Crystal; Symmetry; Case; Method; Result
NaSi2N3; Cmc21; (110) surface, 9.5 Å film; HSE06@PBE; ionisation energy 5.37 eV
HfZr2TiS8; Amm2; sheet, 2 layers; optB86b-vdW; calculated energy gap 0.72 eV